Calculated properties

Task: estimate the r2SCAN on r2SCAN+rVV10 geometries result for a substrate-free Hf0.5Zr0.5O2 film with a thickness of 6 cation layers, cut parallel to the (001) plane of the polar Pca21 crystal (polar axis c, Hf and Zr in alternate planes, 1×2 cell, with 2 × (OH⁻ added on the positive face and H⁺ added on the negative face), doped with 1 Be for Hf and 1 O vacancy per 53 Å² cell, dopants in the outermost cation layer at the polarization's positive face) (remark: the same calculation in r2SCAN+rVV10 missed its lab check; includes a lasting rearrangement of the host; the doped film is only metastable with the dopants in the middle; includes a rearrangement of a face with the dopants in the middle).
Answer: segregation energy from the film's middle (negative if favorable) -1.145 eV per Be

Q: What does r2SCAN on HSE06 geometries give for the beryllium-carbon pair (BeAl–CN) in wurtzite AlN (charge -1, spin 1/2, about C3v symmetry, nucleus: Al with 3 N at 1.89 to 1.93 Å and 1 C at 1.90 Å, 1.9 Å from the atom with the most spin, mean of 3 alike)?
A: The quadrupole coupling eQVzz/h of ²⁷Al is -8.80 MHz and the net spin on the atom (in its Voronoi cell) is 0.009 electrons.

Task: estimate the HSE06 on r2SCAN+rVV10 geometries result for wurtzite Al0.67Sc0.33N with 2.08% Zn on the cation sublattice and 2.08% O on the anion sublattice (stress-free, one quasi-random Al31Sc16ZnN47O cell, lowest unconstrained path found for polarization reversal in 48 formula units).
Answer: calculated band gap (at the transition state) 3.86 eV

Task: estimate the rev-vdW-DF2 result for NH3(a) → NH2(a) + H(a) on RuAl(110)-Al/Ru (remark: not checked against measurements).
Answer: reaction energy (each species adsorbed separately) -0.22 eV

Task: estimate the PBEsol ΔSCF on r2SCAN+rVV10 geometries result for an O atom (bonded to C; one of 3 alike) of intact adsorbed W(CO)6 on adsorbate-free W (110) facet (coverage 0.88 per nm²) (remark: its lab check passed, but had no case like this; partly dissociated, with a bond stretched by over 18%; at best metastable, as a reacted form is lower; a charge-transfer final state, so the main line may lie higher).
Answer: core-level O 1s binding energy (from the Fermi level, calibrated to one measured line) 532.60 eV

Task: estimate the binary-encounter-Bethe (BEB) theory on G0W0 levels//ωB97X-D3(BJ) result for gaseous Ag(dmae) (name: (2-dimethylaminoethoxo)silver) (remark: not checked against measurements).
Answer: total electron-impact ionization cross section at 50 eV 21.5 Å², total electron-impact ionization cross section at 70 eV 22.9 Å², total electron-impact ionization cross section at 100 eV 22.6 Å², total electron-impact ionization cross section at 200 eV 18.4 Å², total electron-impact ionization cross section at 500 eV 11.1 Å² and total electron-impact ionization cross section at 1000 eV 6.80 Å²

Task: estimate the LAK on r2SCAN+rVV10 geometries result for ruthenium-doped 2H-WSe2 (P63/mmc) at a doping level of 6.7×10²⁰ atoms/cm³ (4.17% W-site substitution) (bulk layered crystal, periodic array of neutral dopants, at the undoped r2SCAN+rVV10 lattice, site symmetry mm2, no spin-orbit coupling) (remark: not checked against measurements; another form is close in energy, and other methods may prefer it; one dopant per cell can't show mixed charge states).
Answer: number of free carriers per dopant in the host's bands 0.00

Q: What does PBEsol on rescaled r2SCAN geometries give for the Mo-Mo pair (Mo on Cu's site) in Cu (Fm-3m) (108-site supercell, 2.37 Å apart, on lattice sites 2.53 Å apart, sharing 4 host neighbours) (remark: the same calculation in r2SCAN missed its lab check on indium's pairs in Cu and Ag; the interaction reaches far, so further shells and periodic images may matter)?
A: The binding energy (positive if they attract) is 1.091 eV.

Q: What does r2SCAN+rVV10 give for initially clean Ru(10-10) after adsorption of 13.1 Cl atoms per nm² (0.92 nm² cell) (remark: a rebuilt layer, which a real surface needn't reach; r2SCAN+rVV10's magnetism here may be an artefact)?
A: The number of broken back bonds in the cell is 8.

Task: estimate the DFT-r2SCAN result for a C dangling bond (backed by three Si, a C adatom over a second-layer C) with added H near the interface of nitrided SiO2 on the polar faces of 4H-SiC (0.4 Å into the amorphous SiO2 from interface 1, the Si face, (0001), of 4H-SiC against nitrided SiO2) (remark: one site in one model; this method missed its lab check).
Answer: C-H bond length (charge state 0) 1.090 Å, harmonic C-H stretch wavenumber (charge state 0) 3100 cm-1, anharmonic C-H stretch wavenumber (charge state 0) 2977 cm-1, harmonic C-D stretch wavenumber (charge state 0) 2276 cm-1 and anharmonic C-D stretch wavenumber (charge state 0) 2209 cm-1

Q: What does r2SCAN ΔSCF on r2SCAN+rVV10 geometries give for a surface Ti atom (bonded to 6 O; 1.5 Å below the adsorbate-free surface's top heavy atom) beside intact adsorbed trisilylamine on hydroxylated (001) surface of anatase TiO2 with 4.7 terminal OH groups per nm² (coverage 0.78 per nm²) (remark: its lab check passed, but had no case like this; the real surface's full reconstruction is left out; less sure, as electrons probably drifted into a level that the hole pulls down; less sure for a transition metal in a compound)?
A: The core-level Ti 2p3/2 binding-energy shift (relative to the substrate's own line) is -0.19 eV and the final-state (screening) part of the Ti 2p3/2 shift (relative to the substrate's own line) is 0.14 eV.

Task: estimate the rev-vdW-DF2 result for substitutional Ta at the Ti site 1.0 Å below the Si-terminated C54-TiSi2(111) surface (axes a < b < c) (remark: the clean surface is partly reconstructed).
Answer: distance from Ta to the nearest Ti 3.13 Å

Q: What does HISS give for the carbon-vacancy pair (CSi–VN) in β-Si3N4 (on the N site with 3 Si neighbours at a mean 1.74 Å, net spin 1 μB at charge -2 and 0 μB at charge -3, in a metastable form at charge -2) (remark: it has rearranged away from the named sites; the same atoms are lower as another defect; such values missed their lab check)?
A: The relaxation energy (charge -2, from the geometry of charge -3) is 1.47 eV, the Huang Rhys factor (charge -2, from the geometry of charge -3) is 23, the effective phonon energy (charge -2, along the -2/-3 configuration coordinate) is 60 meV, the relaxation energy (charge -3, from the geometry of charge -2) is 1.07 eV, the Huang Rhys factor (charge -3, from the geometry of charge -2) is 16 and the effective phonon energy (charge -3, along the -2/-3 configuration coordinate) is 58 meV.

Q: What does HSE06 on r2SCAN geometries give for an O atom (bonded to 1 In and 3 Zn; 3.93 Å from the defect) at an O vacancy (charge +2; the missing O was bonded to 1 In, 1 Ga and 2 Zn; nearest metals Ga at 2.1 Å, Zn at 2.4 Å, In at 2.6 Å, Zn at 2.8 Å and In at 3.1 Å) in amorphous mixed oxide of indium, gallium and zinc in the atomic proportions 2:1:2 (remark: such values missed their lab check; a learned potential made the glass; includes a lasting rearrangement of the glass)?
A: The quadrupole coupling C_Q of ¹⁷O is -1.82 MHz.

Task: estimate the PBEsol ΔSCF on r2SCAN+rVV10 geometries result for a C atom (in C2H5Ga; bonded to 3 H and C) of reacted GaEt3 (split into C2H5Ga (on Pt) and 2 × C2H5 (on Pt)) on adsorbate-free Pt (111) facet (coverage 0.94 per nm²) (remark: not checked against measurements; other products may be lower; a charge-transfer final state, so the main line may lie higher).
Answer: core-level C 1s binding-energy shift (relative to C bonded to 3 H and C in gaseous GaEt3, after adding the adsorbate-free surface's work function) -0.04 eV

Task: estimate the rev-vdW-DF2 result for an ordered monolayer of the alcohol C10H5F17O (R-OH → RO* + H*, R = 1H,1H,2H,2H-perfluorodecyl, H* on a surface anion) on bare GaN(10-10) (3.04 molecules per nm², 1 per cell).
Answer: number of gauche bonds in the tails 0 per cell, mean number of bonds to the surface 1 per molecule and bond length from the molecule's O to the surface's Ga 1.84 Å

Task: estimate the DFT-r2SCAN result for an In atom (bonded to 6 O; 3.12 Å from the defect) at an O vacancy with one H 4.2 Å away (charge -1; as H on metal; the missing O was bonded to 2 In and 2 Zn; the metals nearest to the vacant site are In at 1.6 Å, Zn at 2.0 Å, Zn at 2.5 Å, In at 3.1 Å and Zn at 3.3 Å) in In-Zn-O in the amorphous phase (In:Zn at. ratio 1:2) (remark: not checked against measurements; a learned potential made the glass; it may ionize in a larger cell; metals trap two of the electrons, and in HSE06 such forms are almost never as stable as charge +1; without the cell's charged background, about 0.2 eV higher per unit of positive charge; with the core hole its sign may differ).
Answer: initial-state In 1s binding-energy shift (relative to its element's mean in the defect-free film) -0.36 eV and initial-state In 1s binding-energy shift (relative to the same atom without the defect) -0.10 eV

Q: What does binary-encounter-Bethe (BEB) theory on G0W0 levels//ωB97X-D3(BJ) give for gaseous HfCl2(OH) (name: dichloro(hydroxo)hafnium) (remark: not checked against measurements)?
A: The total electron-impact ionization cross section at 8 eV is 0.0697 Å², the total electron-impact ionization cross section at 10 eV is 0.376 Å², the total electron-impact ionization cross section at 12 eV is 0.657 Å², the total electron-impact ionization cross section at 15 eV is 2.59 Å², the total electron-impact ionization cross section at 20 eV is 5.83 Å² and the total electron-impact ionization cross section at 30 eV is 9.87 Å².

Q: What does transition-state theory on r2SCAN+rVV10 give for the reaction O-H* + O-Ta(OH)4* → (O)2Ta(OH)3* + H2O (condensation; following O-H* + TaCl5 → O-TaCl4* + HCl and then O-TaCl4* + H2O → O-TaCl3(OH)* + HCl and then O-TaCl3(OH)* + H2O → O-TaCl2(OH)2* + HCl and then O-TaCl2(OH)2* + H2O → O-TaCl(OH)3* + HCl and then O-TaCl(OH)3* + H2O → O-Ta(OH)4* + HCl; the grafted Ta is bonded to one O and two OH of the surface) on hydroxylated α-Al2O3(0001) surface bearing 15.3 bridging OH per nm² (1.37 nm² cell) (remark: not checked against measurements; the products lie above the transition state)?
A: The log10 of the rate constant of crossing the barrier in s⁻¹ (100 °C) is 7.2, the log10 of the rate constant of crossing the barrier in s⁻¹ (200 °C) is 8.4, the log10 of the rate constant of crossing the barrier in s⁻¹ (300 °C) is 9.1 and the log10 of the rate constant of crossing the barrier in s⁻¹ (400 °C) is 9.7.

Task: estimate the DFT-PBEsol result for Al substituting for Ru at the coincidence interface of RuAl(110) with O-terminated α-quartz SiO2(0001) (one antisite atom per 1.26 nm², matched at 10:6 surface cells, rotated by 0°, SiO2 strained by 1.1% and -1%) (remark: not checked against measurements; an idealized interface, with no sites tried inside the SiO2; the partner has distorted; the interface was relaxed in a higher electronic state).
Answer: segregation energy from a substitutional site in bulk RuAl (negative if bound) (most stable site) -2.08 eV

Task: estimate the DD-r2SCAN result for the tin-vacancy pair (SnSi–VSi) in α-quartz SiO2 (net spin 0 μB at charge -2 and 1 μB at charge -3) (remark: the same atoms are lower as another defect; a lower electronic state was found; it has rearranged away from the named sites; one charge is never the lowest (negative U); an unsure charge correction; one vibration describes it poorly; such barriers missed their lab check, and real ones can be far lower).
Answer: classical capture barrier from the configuration-coordinate curves (electron capture at charge -2) 1.00 eV

Task: estimate the DFT-HSE06 result for La on Hf's site next to interstitial H in HfO2 (Pca21) (charge +1, spin 1/2, about C1 symmetry, nucleus: O with 1 O at 2.07 Å and 4 Hf at 2.21 to 2.29 Å, 2.07 Å from the atom with the most spin) (remark: a lower, rearranged state exists; the electron may be partly the host's own).
Answer: net p spin on the atom (in its PAW sphere) 0.343 electrons

Q: What does PBEsol on rescaled r2SCAN geometries give for an additional Cl atom in a-Ru80P20 (in one cell, at the highest saddle of the easiest endless path, with nearby atoms Ru 2.18, Ru 2.22, Ru 2.23, Ru 2.28, Ru 2.54, Ru 2.71 Å away, without zero-point energy) (remark: not checked against measurements; for H in metallic glasses such barriers are mostly above the measured ones; a learned potential made the glass)?
A: The activation energy of permeation (per atom, from Cl2 gas) is 4.32 eV and the activation energy of diffusion is 2.59 eV.

Q: What does r2SCAN ΔSCF give for an O atom (neighbours In at 2.00 Å (which has 5 O), In at 2.09 Å (5 O), In at 2.13 Å (6 O)) in In-Ga-O in the amorphous phase (In:Ga at. ratio 2:1) (defect-free, quenched sample 7) (remark: not checked against measurements; a learned potential made the glass)?
A: The core-level O 1s binding-energy shift (relative to its element's mean in the defect-free film) is -0.54 eV.

Task: estimate the r2SCAN with semicore states result for a Ga atom (bonded to 4 O at 1.79 to 1.91 Å) (the lower in coupling of 2 such) in In-Ga-O in the amorphous phase (In:Ga at. ratio 1:5) (defect-free, quenched sample 3) (remark: such values missed their lab check; a learned potential made the glass).
Answer: quadrupole coupling C_Q of ⁷¹Ga -16.0 MHz

Q: What does DFT-HSE06 give for Si_3≡Si• + SH near the Al2O3/Si(001) interface (0.9 Å into the Si from interface 1, the upper (001) face of Si against Al2O3) (remark: one site in one model; shallow levels aren't counted; a lower structure may be missing; the passivant also bonds to other atoms)?
A: The stable charge across the gap of Si is 0.00 e.

Task: estimate the harmonic transition-state theory on rev-vdW-DF2 result for BH2OC(CH3)(CHC(CH3)(O))(ads) → BHOC(CH3)(CHC(CH3)(O))(ads) + H(ads) on Ir(111) (remark: this method missed its lab check on barriers; a lower, chelated state may have been missed; the barrier may be far too high, as the path may not begin at the reactant's lowest pose; an earlier saddle may be higher).
Answer: log10 of the forward rate constant in s⁻¹ (200 °C) 9.6, log10 of the forward rate constant in s⁻¹ (300 °C) 10.2 and log10 of the forward rate constant in s⁻¹ (400 °C) 10.6

Task: estimate the HSE06 at r2SCAN's lattice result for sulfur on the carbon site (SC) in 4H-SiC (4H polytype, charge 0, Cs symmetry).
Answer: mean distance from S to 3 Si neighbours (for the defect's S) 2.168 Å

Task: estimate the ωB97M-V/SMD//B3LYP-D4 result for the hydrolysis of the Si-P bond of SiF3-PH2 (a cluster model of phosphorus-doped silicon) in aqueous solution (3 further explicit waters, in pure water, associative path) (remark: this method missed its lab check; in ωB97M-V/SMD it lies below a neighboring minimum, so is no barrier from that side).
Answer: Gibbs energy of the second transition state relative to the separated reactants (H transfer, 25 °C) 12.6 kJ/mol

Q: What does DFT-r2SCAN give for an O atom (bonded to 4 In; 3.84 Å from the defect) at an O vacancy with one H 4.1 Å away (charge +1; as H on metal; the missing O was bonded to 4 In; the metals nearest to the vacant site are In at 2.2 Å, In at 2.3 Å, In at 2.5 Å, In at 2.7 Å and Zn at 2.9 Å) in In-Zn-O in the amorphous phase (In:Zn at. ratio 5:1) (remark: not checked against measurements; a learned potential made the glass; without the cell's charged background, about 0.2 eV higher per unit of positive charge; with the core hole its sign may differ)?
A: The initial-state O 1s binding-energy shift (relative to its element's mean in the defect-free film) is 0.20 eV and the initial-state O 1s binding-energy shift (relative to the same atom without the defect) is 0.12 eV.

Q: What does LAK on r2SCAN geometries give for a Zn atom (bonded to 4 O; 3.98 Å from the defect) at interstitial H (charge -1; as H on metal; nearest metals Zn at 1.5 Å, Zn at 2.0 Å, Zn at 2.7 Å, Zn at 2.8 Å and Zn at 3.0 Å) in amorphous Ga-Zn oxide (Ga:Zn = 1:5) (remark: such values missed their lab check; a learned potential made the glass; usually not the lowest form at this charge)?
A: The quadrupole coupling C_Q of ⁶⁷Zn is 24.4 MHz.

Task: estimate the HSE06 ΔSCF on r2SCAN+rVV10 geometries result for an Al atom (in AlClHO; bonded to O and Cl, and to 2 O of the surface) of the adsorbed product of the step O-AlCl2* + H2O → O-AlCl(OH)* + HCl (earlier: AlCl3 monomer binds at O-H and loses Cl as HCl) on hydroxylated (0001) slab of hexagonal La2O3 (OH coverage: 10.0 nm⁻²) (coverage 0.83 per nm²) (remark: its lab check passed, but had no case like this; one of several forms of this termination; the surface is metastable, as it has a lower form; its calibration, in a metal, may not carry over; the product may have lower forms; a little less sure, as it converged slowly).
Answer: core-level Al 2p3/2 binding energy (from the vacuum level of the adsorbate-free surface, calibrated to one measured line) 77.44 eV